First-principles data

DFT-HSE06 predicts that tetragonal HfO4W (I41md) (remark: doubtful: it includes the strain energy of another functional's geometry) has a formation energy from the elements of -2.5 eV/atom.
PET-OMat-S (machine-learned potential) gives Sr3CaPt2Cu2Al8 (Cm) a formation energy from the elements of -0.6 eV/atom.